Relaxed structures from a DFT study of an O vacancy near the interface of GeO2 on Ge(001)

They can include metastable forms and reference structures, such as a clean host or a free molecule. Learned potentials proposed many of the starting structures, and made any amorphous part.

A periodic cell (Ge124H6O62, charge +2), relaxed in r2SCAN:
192
Lattice="11.3532 0 0 0 11.3532 0 0.4811 -0.3806 28.5721" pbc="T T T"
O 1.284 0.966 0.03
O 4.95 4.855 0.078
H 4.315 9.231 0.093
O 5.712 0.501 0.546
O 3.112 2.837 0.841
O 8.579 8.245 0.799
H 11.079 5.399 0.92
Ge 7.119 1.342 1.242
Ge 1.944 7.47 1.246
Ge 9.721 9.494 1.363
Ge 1.939 1.67 1.503
Ge 4.237 4.06 1.482
Ge 10.109 4.368 1.501
Ge 7.376 7.132 1.538
Ge 3.797 9.169 1.508
Ge 2.876 5.667 2.72
Ge 0.149 8.402 2.693
Ge 3.02 11.181 2.744
Ge 8.529 11.216 2.657
Ge 0.111 2.778 2.759
Ge 5.865 2.783 2.8
Ge 5.692 8.355 2.841
Ge 8.659 5.624 2.966
Ge 10.016 1.272 4.079
Ge 4.46 1.266 4.154
Ge 1.504 4.216 4.17
Ge 10.143 7.039 4.241
Ge 1.481 9.88 4.163
Ge 7.133 9.862 4.156
Ge 7.22 4.168 4.273
Ge 4.354 6.908 4.252
Ge 2.975 2.737 5.531
Ge 8.663 2.699 5.602
Ge 2.926 8.42 5.589
Ge 8.627 8.46 5.572
Ge 11.416 11.263 5.594
Ge 5.769 5.537 5.692
Ge 0.146 5.591 5.68
Ge 5.812 11.254 5.671
Ge 1.527 1.337 6.955
Ge 10.064 4.139 7.023
Ge 7.224 7.019 6.993
Ge 4.361 9.82 7.016
Ge 10.022 9.848 7.034
Ge 7.246 1.31 7.051
Ge 4.358 4.104 7.053
Ge 1.562 7.003 7.062
Ge 2.935 -0.086 8.404
Ge 0.144 2.73 8.448
Ge 8.63 5.587 8.417
Ge 5.804 8.413 8.449
Ge 8.64 -0.102 8.505
Ge 5.803 2.714 8.471
Ge 2.97 5.56 8.486
Ge 11.457 8.416 8.454
Ge 4.355 1.297 9.848
Ge 7.224 4.176 9.833
Ge 1.549 9.837 9.825
Ge 10.09 1.316 9.88
Ge 1.544 4.134 9.889
Ge 4.411 6.986 9.873
Ge 10.037 6.984 9.856
Ge 7.206 9.823 9.893
Ge 5.747 -0.113 11.294
Ge 11.511 -0.132 11.291
Ge 2.975 2.709 11.327
Ge 8.664 2.788 11.254
Ge 5.817 5.553 11.307
Ge 11.462 5.566 11.285
Ge 2.983 8.438 11.264
Ge 8.634 8.393 11.32
Ge 7.182 1.386 12.582
Ge 1.552 7.011 12.627
Ge 1.587 1.235 12.729
Ge 4.394 4.148 12.734
Ge 10.073 4.155 12.734
Ge 7.214 6.962 12.734
Ge 10.106 9.802 12.701
Ge 4.356 9.83 12.756
Ge 8.606 -0.032 13.927
Ge 11.521 2.675 14.098
Ge 2.929 5.606 14.085
Ge 5.831 2.721 14.157
Ge 8.669 5.591 14.184
Ge 5.762 8.373 14.151
Ge 11.562 8.369 14.152
Ge 2.959 -0.145 14.284
Ge 7.285 9.859 15.333
Ge 10.03 1.255 15.423
Ge 1.573 4.126 15.467
Ge 4.49 1.247 15.624
Ge 7.25 4.155 15.574
Ge 4.242 7.035 15.588
Ge 10.158 6.958 15.595
Ge 1.545 9.743 15.747
Ge 9.152 8.96 16.597
Ge 5.634 5.492 16.844
Ge 10.896 10.774 16.757
Ge 5.984 -0.221 16.906
Ge 8.885 2.86 16.879
Ge 3.304 3.039 16.853
Ge 11.314 5.231 16.934
Ge 2.938 8.337 17.315
O 10.023 4.104 17.359
O 4.524 4.214 17.388
H 6.861 0.635 17.82
O 6.312 6.521 18.132
O 8.425 8.861 18.218
O 2.496 2.537 18.348
H 0.594 5.5 18.274
O 10.88 0.127 18.408
O 8.417 2.15 18.44
Ge 4.673 9.727 18.405
O 2.127 7.224 18.521
O 3.901 -0.238 19.213
O 10.654 7.354 19.253
O 1.165 9.502 19.451
O 7.002 4.134 19.693
Ge 6.37 7.285 19.715
Ge 0.957 7.783 19.729
Ge 9.245 8.338 19.671
O 5.561 8.838 19.665
Ge 11.24 10.615 19.875
Ge 8.346 3.022 19.959
Ge 2.727 3.129 19.974
O 4.042 4.247 20.026
O 9.913 3.71 20.251
O 7.978 7.436 20.432
O 1.318 4.008 20.484
O 9.872 9.732 20.544
Ge 5.608 4.536 20.707
Ge 3.96 0.363 20.829
O 5.589 6.263 20.902
O 0.589 0.37 21
O 2.968 1.777 21.044
O 5.592 0.744 21.303
O 8.012 2 21.338
Ge 11.21 3.792 21.403
O 1.14 7.467 21.432
O 3.278 10.449 21.831
Ge 6.462 2.001 22.165
O 5.771 3.609 22.17
O 10.943 5.222 22.321
Ge 11.681 0.818 22.644
O 11.277 2.495 22.593
Ge 11.714 6.696 22.832
O 10.541 -0.227 23.377
Ge 6.216 7.625 23.442
O 10.371 7.532 23.608
Ge 3.219 10.517 23.551
O 1.89 0.67 23.706
O 3.53 2.859 23.721
O 6.644 1.644 23.84
O 4.536 6.772 23.814
O 7.628 6.414 23.896
H 3.929 3.695 23.998
O 1.673 6.416 23.952
O 2.576 9.052 24.156
O 7.879 10.576 24.177
O 4.699 -0.31 24.252
Ge 3.075 7.35 24.511
Ge 6.394 0.086 24.592
Ge 9.186 6.668 24.646
Ge 9.438 -0.153 24.766
Ge 2.308 2.21 24.754
O 0.964 3.267 24.961
O 10.118 5.217 25.105
O 6.149 8.585 25.053
H 9.361 1.237 25.358
O 10.047 9.986 25.86
Ge 11.287 4.287 25.986
O 8.746 7.564 26.119
O 2.968 1.49 26.175
O 6.447 0.438 26.295
O 3.032 7.148 26.269
Ge 7.05 7.977 26.399
O 1.443 10.431 26.386
O 10.428 3.026 26.865
O 11.675 7.846 26.874
Ge 11.35 9.563 26.911
O 6.274 6.533 27.047
O 1.011 5.173 27.058
Ge 2.62 0.095 27.174
Ge 1.673 6.797 27.333
O 4.121 10.591 27.433
O 8.059 4.333 27.594
O 6.838 9.265 27.613
Ge 5.883 10.738 27.558
Ge 9.285 3.223 28.193
Ge 6.869 5.445 28.276
O 8.527 1.642 28.467
O 10.876 9.97 28.548

A periodic cell (Ge124H6O62, charge +2), relaxed in r2SCAN:
192
Lattice="11.3532 0 0 0 11.3532 0 0.4811 -0.3806 28.5721" pbc="T T T"
O 4.982 4.818 0.035
H 4.351 9.272 0.011
O 5.88 0.496 0.644
O 8.587 8.262 0.716
O 3.158 2.819 0.806
H 11.125 5.426 1.004
Ge 7.281 1.347 1.347
Ge 2.04 7.459 1.296
Ge 9.768 9.475 1.291
Ge 1.937 1.665 1.408
Ge 7.377 7.118 1.378
Ge 3.858 9.193 1.443
Ge 4.287 4.03 1.454
Ge 10.166 4.368 1.542
Ge 2.951 5.636 2.724
Ge 0.19 8.396 2.653
Ge 3.033 11.188 2.67
Ge 8.635 11.169 2.689
Ge 0.171 2.763 2.759
Ge 5.922 2.794 2.799
Ge 5.736 8.337 2.763
Ge 8.634 5.634 2.899
Ge 4.481 1.26 4.108
Ge 10.082 1.268 4.095
Ge 7.176 9.823 4.128
Ge 1.515 9.89 4.126
Ge 1.554 4.206 4.169
Ge 4.412 6.914 4.229
Ge 10.146 7.037 4.186
Ge 7.246 4.191 4.274
Ge 3.022 2.73 5.52
Ge 8.698 2.708 5.583
Ge 0.16 5.594 5.637
Ge 2.961 8.425 5.551
Ge 8.662 8.449 5.561
Ge 5.837 11.241 5.621
Ge 0.12 11.26 5.597
Ge 5.807 5.556 5.697
Ge 1.571 1.342 6.957
Ge 7.266 1.31 7.016
Ge 4.388 4.113 7.045
Ge 10.095 4.147 7.009
Ge 1.58 7.012 7.025
Ge 7.262 7.026 7.002
Ge 4.389 9.825 6.995
Ge 10.055 9.849 7.02
Ge 2.971 -0.085 8.401
Ge 0.174 2.739 8.437
Ge 8.664 5.587 8.417
Ge 5.829 8.425 8.439
Ge 11.487 8.419 8.442
Ge 8.662 -0.093 8.481
Ge 5.835 2.716 8.455
Ge 2.984 5.572 8.464
Ge 4.383 1.308 9.843
Ge 7.25 4.18 9.829
Ge 1.571 9.845 9.823
Ge 10.11 1.326 9.864
Ge 1.565 4.15 9.883
Ge 4.425 7 9.86
Ge 10.065 6.993 9.854
Ge 7.225 9.842 9.883
Ge 5.764 -0.104 11.298
Ge 11.527 -0.117 11.288
Ge 3.001 2.727 11.319
Ge 8.687 2.79 11.255
Ge 5.832 5.565 11.295
Ge 11.484 5.578 11.292
Ge 8.652 8.41 11.31
Ge 3.004 8.45 11.268
Ge 7.196 1.394 12.586
Ge 1.576 7.024 12.637
Ge 1.609 1.257 12.723
Ge 4.414 4.166 12.736
Ge 10.088 4.166 12.736
Ge 7.213 6.995 12.722
Ge 10.114 9.82 12.701
Ge 4.366 9.85 12.773
Ge 8.6 -0.032 13.942
Ge 11.55 2.692 14.105
Ge 2.957 5.623 14.103
Ge 11.582 8.398 14.15
Ge 5.846 2.733 14.164
Ge 8.662 5.615 14.163
Ge 5.764 8.387 14.178
Ge 2.972 -0.108 14.305
Ge 10.049 1.261 15.403
Ge 7.268 9.879 15.378
Ge 1.608 4.14 15.485
Ge 7.248 4.19 15.57
Ge 10.16 6.976 15.556
Ge 4.246 7.053 15.635
Ge 4.508 1.283 15.663
Ge 1.548 9.779 15.764
Ge 9.139 8.938 16.607
Ge 8.935 2.913 16.822
Ge 10.861 10.766 16.759
Ge 3.322 3.067 16.925
Ge 11.345 5.289 16.904
Ge 5.624 5.487 16.902
Ge 5.981 -0.193 16.978
O 10.109 4.107 17.343
Ge 2.957 8.421 17.36
O 4.471 4.287 17.536
H 6.9 0.681 17.831
H 0.605 5.667 18.228
O 6.36 6.499 18.162
O 8.431 8.766 18.227
O 10.743 0.119 18.392
O 8.425 2.221 18.368
O 2.527 2.471 18.38
Ge 4.675 9.776 18.521
O 2.104 7.415 18.618
O 10.696 7.416 19.418
O 3.87 11.055 19.417
O 6.691 3.98 19.595
Ge 9.207 8.315 19.727
O 5.552 8.786 19.714
O 1.077 9.7 19.696
Ge 6.343 7.225 19.762
Ge 8.197 3.096 19.86
Ge 0.973 7.961 19.86
Ge 11.035 10.731 19.941
Ge 2.552 2.995 20.05
O 9.565 4.102 20.233
O 1.04 3.812 20.339
O 3.798 4.177 20.338
O 7.947 7.394 20.485
O 9.702 9.771 20.578
Ge 5.452 4.467 20.763
O 5.517 6.201 20.918
O 11.425 0.684 20.986
Ge 3.83 0.279 21.07
O 2.7 1.611 21.08
O 7.986 1.954 21.163
Ge 10.942 3.933 21.293
O 5.482 0.817 21.377
O 1.316 7.558 21.524
Ge 6.522 1.977 22.12
O 5.874 3.607 22.238
O 10.952 5.407 22.185
O 3.337 10.471 22.231
Ge 11.179 1.103 22.648
O 10.705 2.769 22.568
Ge 0.556 6.681 22.848
Ge 4.61 9.411 23.047
O 9.914 0.085 23.292
O 3.453 2.684 23.591
O 7.045 1.535 23.732
O 10.577 7.474 23.732
O 1.15 0.93 23.777
H 3.807 3.544 23.854
O 1.857 6.163 23.905
O 3.375 8.539 24.073
O 7.877 5.972 24.156
O 4.775 5.928 24.27
O 5.061 10.698 24.408
Ge 2.115 2.154 24.572
Ge 3.298 6.916 24.616
Ge 6.426 0.284 24.735
Ge 9.423 6.633 24.771
O 1.11 3.54 24.916
Ge 6.338 6.384 24.935
O 6.3 8.158 24.854
O 7.938 10.453 24.899
Ge 9.645 -0.127 24.991
O 10.232 5.297 25.509
O 10.61 9.92 25.569
H 9.537 1.11 25.845
Ge 7.513 8.914 25.832
O 2.826 1.426 25.986
O 8.882 7.848 25.98
Ge 11.454 4.237 26.137
O 6.426 0.894 26.377
O 3.145 6.805 26.366
O 1.827 10.033 26.613
O 6.396 6.118 26.662
O 10.573 2.908 26.888
O 11.785 7.669 26.949
Ge 11.584 9.403 26.918
Ge 2.653 0.127 27.106
O 1.106 5.028 27.335
O 6.848 9.564 27.302
Ge 1.797 6.651 27.477
Ge 5.938 -0.279 27.583
O 8.118 4.106 27.594
O 4.214 10.909 27.637
Ge 6.931 5.297 28.109
Ge 9.435 3.127 28.226
O 10.804 9.925 28.398
O 1.718 0.694 28.477
O 8.732 1.53 28.544

A periodic cell (Ge124H6O62, charge -1, net moment 1 μB), relaxed in r2SCAN:
192
Lattice="11.3532 0 0 0 11.3532 0 0.4811 -0.3806 28.5721" pbc="T T T"
O 4.977 4.817 0.125
H 4.335 9.277 0.069
O 5.743 0.574 0.559
O 3.14 2.813 0.83
O 8.563 8.205 0.784
H 11.126 5.39 1
Ge 7.177 1.353 1.297
Ge 2.002 7.408 1.26
Ge 9.745 9.451 1.318
Ge 1.96 1.629 1.464
Ge 4.253 4.015 1.533
Ge 10.158 4.327 1.515
Ge 3.836 9.137 1.492
Ge 7.436 7.098 1.671
Ge 8.58 11.176 2.639
Ge 0.184 8.374 2.655
Ge 3.059 11.159 2.706
Ge 0.16 2.73 2.758
Ge 5.9 2.772 2.835
Ge 2.913 5.622 2.757
Ge 5.72 8.348 2.857
Ge 8.734 5.574 3.02
Ge 10.051 1.238 4.091
Ge 1.516 9.862 4.146
Ge 4.477 1.239 4.168
Ge 1.533 4.176 4.202
Ge 7.174 9.845 4.174
Ge 7.25 4.15 4.319
Ge 4.385 6.891 4.277
Ge 10.205 7.028 4.267
Ge 3.017 2.715 5.536
Ge 8.704 2.676 5.603
Ge 2.956 8.41 5.58
Ge 8.673 8.449 5.568
Ge 0.11 11.243 5.588
Ge 5.809 5.533 5.714
Ge 0.194 5.573 5.692
Ge 5.851 11.245 5.666
Ge 1.565 1.32 6.974
Ge 10.098 4.125 7.038
Ge 7.268 7.015 7.015
Ge 4.399 9.808 7.022
Ge 10.065 9.833 7.048
Ge 7.285 1.298 7.067
Ge 4.39 4.09 7.075
Ge 1.605 6.994 7.082
Ge 2.981 -0.098 8.4
Ge 0.187 2.727 8.445
Ge 8.673 5.579 8.415
Ge 5.845 8.409 8.447
Ge 8.688 -0.104 8.499
Ge 5.854 2.71 8.468
Ge 3.019 5.565 8.489
Ge 0.154 8.41 8.453
Ge 7.27 4.174 9.847
Ge 1.599 9.83 9.844
Ge 4.399 1.292 9.852
Ge 10.134 1.317 9.894
Ge 1.584 4.139 9.898
Ge 4.455 6.985 9.895
Ge 10.083 6.974 9.866
Ge 7.245 9.826 9.9
Ge 0.216 -0.122 11.283
Ge 5.788 -0.114 11.29
Ge 3.028 2.719 11.307
Ge 8.721 2.799 11.254
Ge 5.862 5.55 11.303
Ge 11.51 5.572 11.289
Ge 3.036 8.445 11.275
Ge 8.678 8.396 11.3
Ge 7.214 1.4 12.577
Ge 1.643 1.26 12.734
Ge 4.432 4.152 12.744
Ge 1.602 7.01 12.653
Ge 7.252 6.972 12.729
Ge 10.149 9.811 12.686
Ge 10.122 4.166 12.757
Ge 4.397 9.841 12.788
Ge 8.649 -0.026 13.878
Ge 0.242 2.696 14.099
Ge 5.863 2.725 14.149
Ge 2.979 5.602 14.098
Ge 0.253 8.395 14.141
Ge 8.706 5.619 14.168
Ge 5.806 8.372 14.152
Ge 3.02 -0.1 14.295
Ge 7.348 9.863 15.304
Ge 10.082 1.249 15.372
Ge 1.657 4.115 15.527
Ge 7.278 4.173 15.553
Ge 4.292 7.022 15.623
Ge 10.205 6.972 15.585
Ge 4.546 1.275 15.686
Ge 1.584 9.787 15.743
Ge 9.194 8.959 16.579
Ge 10.914 10.781 16.739
Ge 8.953 2.884 16.773
Ge 11.374 5.267 16.909
Ge 5.664 5.459 16.875
Ge 6.071 11.124 16.895
Ge 3.372 3.048 16.972
O 10.103 4.099 17.307
Ge 2.985 8.404 17.293
O 4.535 4.268 17.575
H 6.955 0.597 17.827
O 6.433 6.453 18.154
O 8.414 8.853 18.191
O 8.435 2.177 18.326
H 0.583 5.614 18.27
O 10.823 0.193 18.361
Ge 4.757 9.717 18.387
O 2.561 2.49 18.454
O 2.13 7.441 18.602
O 4.033 -0.253 19.232
O 10.706 7.532 19.313
O 6.847 4.012 19.628
Ge 6.416 7.221 19.717
Ge 9.23 8.429 19.672
O 5.569 8.752 19.669
O 1.141 9.766 19.685
Ge 8.311 3.042 19.828
Ge 0.985 8.027 19.801
Ge 11.109 10.821 19.914
Ge 2.696 2.929 20.138
O 9.771 3.941 20.113
O 3.939 4.138 20.342
O 7.999 7.485 20.463
O 9.749 9.872 20.526
O 1.245 3.754 20.62
Ge 5.582 4.449 20.78
Ge 4.072 0.178 20.913
O 11.534 0.757 20.974
O 5.663 6.197 20.952
O 2.949 1.499 21.113
O 8.106 1.95 21.177
O 5.689 0.727 21.294
Ge 11.017 3.883 21.331
O 1.229 7.612 21.48
O 3.685 10.077 21.792
O 10.864 5.445 22.047
Ge 6.633 1.932 22.125
O 5.956 3.55 22.234
O 10.678 2.749 22.609
Ge 11.248 1.102 22.664
Ge 11.728 6.756 22.765
Ge 4.544 9.338 23.142
O 10.075 -0.025 23.235
O 3.386 2.889 23.634
O 7.607 6.549 23.639
O 10.375 7.591 23.554
O 1.304 0.988 23.69
Ge 6.004 7.339 23.692
O 7.013 1.515 23.757
O 4.624 6.19 23.922
O 1.633 6.274 23.879
H 3.897 3.597 24.044
O 5.065 10.787 24.017
O 3.194 8.639 24.052
Ge 9.158 6.759 24.545
Ge 3.127 6.953 24.529
Ge 6.556 0.069 24.623
Ge 2.081 2.262 24.608
O 7.92 10.327 24.566
Ge 9.507 -0.292 24.877
O 0.932 3.549 24.854
O 9.965 5.257 24.995
O 5.98 8.273 25.207
O 10.43 9.767 25.564
H 9.458 0.967 25.716
Ge 11.142 4.323 25.914
O 2.78 1.552 26.045
O 8.692 7.608 26.016
O 6.387 0.634 26.266
O 3.035 6.674 26.251
O 1.645 10.239 26.433
Ge 7.058 7.997 26.54
O 10.288 3.013 26.721
O 11.791 7.738 26.839
Ge 11.504 9.449 26.878
Ge 2.63 0.16 27.079
O 0.741 5.113 27.156
O 6.348 6.603 27.302
Ge 1.676 6.604 27.398
O 4.166 10.739 27.415
O 6.913 9.45 27.512
Ge 5.906 10.907 27.547
O 8.078 4.355 27.645
Ge 9.318 3.22 28.186
O 10.805 9.897 28.422
O 1.769 0.631 28.523
O 8.562 1.645 28.492
Ge 6.917 5.407 28.458

A periodic cell (Ge124H6O62, charge -2), relaxed in r2SCAN:
192
Lattice="11.3532 0 0 0 11.3532 0 0.4811 -0.3806 28.5721" pbc="T T T"
O 4.96 4.794 0.139
H 4.328 9.273 0.083
O 5.703 0.546 0.546
O 3.125 2.792 0.841
O 8.554 8.176 0.781
H 11.102 5.346 0.984
Ge 1.982 7.387 1.239
Ge 7.141 1.324 1.289
Ge 9.741 9.412 1.33
Ge 1.951 1.605 1.485
Ge 10.133 4.29 1.512
Ge 3.814 9.11 1.502
Ge 4.232 3.998 1.552
Ge 7.423 7.078 1.682
Ge 8.567 11.156 2.628
Ge 0.179 8.342 2.668
Ge 3.061 11.137 2.711
Ge 0.145 2.707 2.766
Ge 5.884 2.749 2.842
Ge 2.888 5.61 2.764
Ge 5.709 8.337 2.858
Ge 8.724 5.55 3.021
Ge 10.034 1.211 4.096
Ge 4.462 1.22 4.181
Ge 1.518 4.154 4.211
Ge 1.508 9.843 4.151
Ge 7.166 9.826 4.176
Ge 7.238 4.127 4.324
Ge 4.374 6.873 4.279
Ge 10.193 7.003 4.276
Ge 3.011 2.705 5.541
Ge 8.7 2.661 5.605
Ge 2.952 8.397 5.583
Ge 8.667 8.437 5.57
Ge 0.106 11.229 5.591
Ge 5.804 5.52 5.717
Ge 0.188 5.557 5.702
Ge 5.849 11.232 5.67
Ge 1.557 1.308 6.983
Ge 10.091 4.111 7.048
Ge 7.261 7.003 7.022
Ge 4.395 9.796 7.028
Ge 7.281 1.288 7.075
Ge 4.381 4.078 7.082
Ge 1.6 6.984 7.089
Ge 10.059 9.82 7.053
Ge 2.982 -0.101 8.405
Ge 8.676 5.579 8.42
Ge 8.692 -0.107 8.504
Ge 0.19 2.722 8.453
Ge 5.855 2.709 8.472
Ge 3.024 5.567 8.494
Ge 0.158 8.41 8.458
Ge 5.846 8.403 8.454
Ge 4.403 1.29 9.858
Ge 10.136 1.314 9.905
Ge 1.586 4.14 9.905
Ge 7.27 4.174 9.853
Ge 4.453 6.985 9.907
Ge 10.089 6.973 9.873
Ge 1.602 9.828 9.853
Ge 7.246 9.826 9.906
Ge 0.226 -0.116 11.292
Ge 5.798 -0.106 11.297
Ge 3.037 2.725 11.311
Ge 8.734 2.811 11.258
Ge 5.869 5.555 11.309
Ge 11.522 5.582 11.297
Ge 8.687 8.404 11.304
Ge 3.048 8.457 11.286
Ge 7.224 1.412 12.582
Ge 1.653 1.268 12.744
Ge 1.61 7.022 12.666
Ge 7.261 6.981 12.734
Ge 10.157 9.817 12.696
Ge 4.439 4.159 12.752
Ge 10.131 4.177 12.768
Ge 4.404 9.853 12.801
Ge 8.664 -0.009 13.88
Ge 0.26 2.716 14.106
Ge 2.992 5.616 14.105
Ge 5.878 2.741 14.156
Ge 8.722 5.64 14.175
Ge 0.265 8.411 14.155
Ge 5.822 8.388 14.156
Ge 3.04 -0.076 14.308
Ge 7.362 9.88 15.308
Ge 10.097 1.267 15.375
Ge 1.672 4.132 15.542
Ge 7.29 4.194 15.557
Ge 4.307 7.039 15.627
Ge 10.214 6.991 15.605
Ge 4.563 1.297 15.704
Ge 1.595 9.811 15.752
Ge 9.208 8.987 16.587
Ge 8.965 2.904 16.771
Ge 10.927 10.809 16.755
Ge 6.085 -0.217 16.903
Ge 11.387 5.282 16.922
Ge 5.682 5.483 16.885
Ge 3.399 3.081 16.986
O 10.122 4.107 17.322
Ge 2.995 8.421 17.289
O 4.553 4.304 17.609
H 6.967 0.589 17.854
O 6.46 6.469 18.17
O 8.411 8.889 18.198
O 8.426 2.187 18.318
H 0.591 5.616 18.29
O 10.832 0.233 18.379
Ge 4.762 9.729 18.388
O 2.583 2.511 18.466
O 2.135 7.458 18.602
O 4.028 -0.246 19.237
O 10.702 7.56 19.299
O 6.836 4.012 19.635
Ge 6.426 7.242 19.727
Ge 9.23 8.458 19.672
O 5.568 8.767 19.683
O 1.144 9.785 19.681
Ge 8.297 3.035 19.826
Ge 0.982 8.046 19.79
Ge 11.117 10.843 19.921
O 9.761 3.924 20.113
Ge 2.699 2.946 20.15
O 3.925 4.17 20.372
O 8.007 7.514 20.475
O 9.758 9.894 20.535
O 1.237 3.752 20.631
Ge 5.578 4.464 20.786
Ge 4.058 0.178 20.919
O 11.551 0.764 20.995
O 5.678 6.212 20.963
O 2.958 1.517 21.126
O 8.086 1.944 21.176
O 5.678 0.712 21.312
Ge 11.004 3.879 21.332
O 1.203 7.632 21.473
O 3.652 10.08 21.796
O 10.836 5.455 22.012
Ge 6.615 1.933 22.128
O 5.948 3.554 22.235
O 10.665 2.751 22.615
Ge 11.256 1.109 22.683
Ge 11.703 6.756 22.744
Ge 4.511 9.326 23.14
O 10.094 -0.029 23.252
O 10.354 7.584 23.548
O 7.583 6.545 23.592
O 1.325 1.006 23.69
O 3.382 2.924 23.658
Ge 5.977 7.327 23.659
O 6.973 1.521 23.766
O 1.618 6.241 23.827
O 4.605 6.169 23.871
O 3.168 8.61 24.049
O 5.026 10.774 24.021
H 3.899 3.622 24.077
Ge 9.125 6.739 24.515
Ge 3.104 6.913 24.501
O 7.887 10.331 24.517
Ge 6.519 0.064 24.617
Ge 2.079 2.282 24.625
Ge 9.465 -0.287 24.874
O 0.9 3.544 24.852
O 9.909 5.217 24.933
O 5.952 8.236 25.189
O 10.329 9.761 25.608
H 9.394 0.981 25.696
Ge 11.077 4.303 25.889
O 8.654 7.562 25.997
O 2.777 1.588 26.068
O 3.011 6.565 26.205
O 6.358 0.611 26.264
O 1.561 10.337 26.362
Ge 7.023 7.962 26.529
O 10.229 2.985 26.692
O 0.49 7.758 26.684
Ge 11.49 9.446 26.849
Ge 2.603 0.174 27.076
O 0.627 5.13 27.133
O 6.315 6.582 27.31
Ge 1.639 6.58 27.357
O 4.125 10.705 27.371
O 6.889 9.43 27.479
Ge 5.865 10.876 27.538
O 8.05 4.342 27.641
Ge 9.284 3.195 28.178
O 10.858 9.825 28.435
O 1.76 0.612 28.536
O 8.517 1.624 28.477
Ge 6.894 5.389 28.47
